Simulation summary

## MnAg2Au8 (space group C2/m)
r2SCAN results
modulus of elasticity in shear: 30.4 GPa
Young's modulus of elasticity: 85.0 GPa
Poisson coefficient: 0.40
D_calc: 16.1 g cm⁻³
bulk modulus: 139 GPa
AU: 0.70

## C8H11N4NaO8 (space group No. 2)
r²SCAN+rVV10 results
modulus of elasticity in shear: 8.8 GPa
Young's modulus of elasticity: 23.5 GPa
Poisson coefficient: 0.34
D_calc: 1.81 g cm⁻³
bulk modulus: 22.8 GPa
AU: 4.8

## thortveitite-type Ca2As2O7 (space group C2/m)
r2SCAN results
modulus of elasticity in shear: 38.8 GPa
Young's modulus of elasticity: 102 GPa
Poisson coefficient: 0.31
D_calc: 3.59 g cm⁻³
bulk modulus: 87.3 GPa
AU: 1.5

## Co4P4Sc3 (space group No. 71)
r2SCAN results
modulus of elasticity in shear: 116 GPa
Young's modulus of elasticity: 281 GPa
Poisson coefficient: 0.21
D_calc: 5.71 g cm⁻³
bulk modulus: 163 GPa
AU: 0.08

## PdSnTi6 (space group No. 200)
r2SCAN results
modulus of elasticity in shear: 61.0 GPa
Young's modulus of elasticity: 158 GPa
Poisson coefficient: 0.30
D_calc: 6.29 g cm⁻³
bulk modulus: 131 GPa
AU: 0.09

## ZrRhSb (space group F-43m)
r2SCAN results
modulus of elasticity in shear: 69.1 GPa
Young's modulus of elasticity: 180 GPa
Poisson coefficient: 0.30
D_calc: 8.41 g cm⁻³
bulk modulus: 149 GPa
AU: 0.01

## BaBiO2I (space group Cmcm)
r2SCAN results
modulus of elasticity in shear: 19.5 GPa
Young's modulus of elasticity: 49.8 GPa
Poisson coefficient: 0.28
D_calc: 6.56 g cm⁻³
bulk modulus: 33.0 GPa
AU: 1.2

## C7H5MnNO5 (space group P21/c)
r²SCAN+rVV10 results
modulus of elasticity in shear: 16.1 GPa
Young's modulus of elasticity: 41.8 GPa
Poisson coefficient: 0.30
D_calc: 2.14 g cm⁻³
bulk modulus: 32.0 GPa
AU: 2.7

## Ni9Sb2Sn (space group No. 123)
r2SCAN results
modulus of elasticity in shear: 78.8 GPa
Young's modulus of elasticity: 207 GPa
Poisson coefficient: 0.32
D_calc: 9.81 g cm⁻³
bulk modulus: 188 GPa
AU: 0.09

## Y2CuB4O10 (space group P21/c)
r2SCAN results
modulus of elasticity in shear: 115 GPa
Young's modulus of elasticity: 291 GPa
Poisson coefficient: 0.26
D_calc: 4.78 g cm⁻³
bulk modulus: 199 GPa
AU: 0.09

## Ag3Cl10Rb4 (space group No. 139)
r²SCAN+rVV10 results
modulus of elasticity in shear: 11.8 GPa
Young's modulus of elasticity: 31.6 GPa
Poisson coefficient: 0.34
D_calc: 3.68 g cm⁻³
bulk modulus: 33.4 GPa
AU: 0.80

## Au3Zn (R2)
r2SCAN results
modulus of elasticity in shear: 34.7 GPa
Young's modulus of elasticity: 96.4 GPa
Poisson coefficient: 0.39
D_calc: 16.4 g cm⁻³
bulk modulus: 144 GPa
AU: 0.25

## CaGa4O7 (space group No. 31)
r2SCAN results
modulus of elasticity in shear: 15.4 GPa
Young's modulus of elasticity: 36.9 GPa
Poisson coefficient: 0.20
D_calc: 4.21 g cm⁻³
bulk modulus: 18.7 GPa
AU: 2.5

## Ba3O6Ru (space group No. 14)
r2SCAN results
modulus of elasticity in shear: 19.3 GPa
Young's modulus of elasticity: 54.2 GPa
Poisson coefficient: 0.41
D_calc: 6.06 g cm⁻³
bulk modulus: 95.2 GPa
AU: 8.7

## AuPd2Sc (space group No. 59)
r2SCAN results
modulus of elasticity in shear: 47.4 GPa
Young's modulus of elasticity: 129 GPa
Poisson coefficient: 0.36
D_calc: 11.4 g cm⁻³
bulk modulus: 152 GPa
AU: 0.36

## Al2CaPtZn (space group No. 107)
r2SCAN results
modulus of elasticity in shear: 32.4 GPa
Young's modulus of elasticity: 86.0 GPa
Poisson coefficient: 0.33
D_calc: 6.18 g cm⁻³
bulk modulus: 81.3 GPa
AU: 0.29